Simulation summary

With r2SCAN+U, we obtain for the (110) surface of SrMnO3 in C2221 (ending in Sr over O, from the bulk band edges) an E_vac − E_VBM of 5.00 eV.
Calculations on SrCaCu(PO4)2 (01-1) in P-1 (top layer O, then O and CuO2, from the bulk band edges) with HSE06 hybrid DFT yield a conduction band minimum below the vacuum level of 3.29 eV.
Calculations on the (01-1) surface of C28H28Cu2I2N6S2 in P-1 (ending in 2 H (out of C2H2) over 2 C (out of C2H2) and C2H2, from the bulk band edges) with r2SCAN+rVV10 yield a conduction band minimum below the vacuum level of 2.89 eV.
With r2SCAN+rVV10, we obtain for ammonium metaarsenite (10-1) in P21/c (top layer HAs, then HO2, from the bulk band edges) a conduction band minimum below the vacuum level of 1.23 eV.